{"compound": "Al₃GaN₂P₂", "space_group": "P3m1", "method": "DFT (PBE)", "remark": "doubtful: it includes the strain energy of another functional's geometry", "ΔHf [eV atom⁻¹]": -0.53}
{"compound": "Hf₂ZrC₃", "space_group": "P3̄m1", "system": "neutral Zr monovacancy (VZr), 24-atom cell", "method": "DFT (PBE)", "N(E) within ~0.4 eV of EF [states/eV per atom]": 0.304}
{"compound": "thortveitite-type indium germanate(110) slab", "space_group": "C2/m", "system": "5.3 Å film", "method": "DFT (PBE)", "CBM depth below vacuum [eV]": 5.84}
{"compound": "Sc₄InN₅(100) slab", "space_group": "C2/m", "system": "13.8 Å film", "method": "DFT (PBE)", "E_vac − EF [eV]": 3.07}
{"compound": "SiGe", "space_group": "P3m1", "method": "DFT (PBE)", "a-axis lattice constant [angstrom]": 3.971, "lattice constant c [angstrom]": 9.706}
{"compound": "germanium(111) slab", "system": "9.9 Å film, hydrogen-capped", "method": "DFT (PBEsol)", "distance between the slab's top and bottom atomic planes, not counting H [angstrom]": 7.279, "smallest separation between two non-hydrogen atoms [angstrom]": 2.449}
{"compound": "MnCoNi₂(110) slab", "space_group": "Pmmm", "system": "8.1 Å film", "method": "DFT (PBEsol)", "remark": "not the ground state; doubtful", "N(E) within ~0.2 eV of EF [states/eV per atom]": 1.132, "spin polarization near the Fermi level [%]": -35.52, "maximum site-projected spin moment [μ_B]": 3.420}
{"compound": "CaPd2Ge2", "space_group": "I4/mmm", "method": "DFT-LDA", "N(E) within ~0.2 eV of EF [states/eV per atom]": 0.536}
{"compound": "NbWS2Te2", "space_group": "P3m1", "method": "vdW-DF-cx", "remark": "doubtful", "N(E) within ~0.4 eV of EF [states/eV per atom]": 0.463}
{"compound": "WMoSi₄(100) slab", "space_group": "C2/m", "system": "3.9 Å film", "method": "DFT (PBE)", "remark": "doubtful: it includes the strain energy of another functional's geometry", "surface formation energy [J/m2]": 2.35}
{"compound": "CuAl₃", "space_group": "C2/m", "system": "neutral antisite Al on the Cu sublattice (AlCu), 48-atom cell", "method": "DFT (PBEsol)", "N(E) within ~0.4 eV of EF [states/eV per atom]": 0.333}
{"compound": "cubic ceria(111) slab", "system": "6.3 Å film", "method": "TPSS", "remark": "doubtful: it includes the strain energy of another functional's geometry", "surface formation energy [J/m2]": 0.72, "experiment": "CeO2 (Fm-3m): mean surface energy = 0.86 J/m² (surface enthalpy, hydrated surface, averaged over facets, calorimetry on nanoparticles)"}